DFT results

rev-vdW-DF2 predicts that WBr3 adsorbed on Si-terminated tetragonal WSi2(112) has a shortest bond from adsorbate W to surface Si of 2.47 Å, a shortest bond from adsorbate W to surface W of 3.17 Å, a shortest bond from adsorbate Br to surface Si of 2.37 Å and a longest W-Br bond length within the adsorbate of 2.83 Å.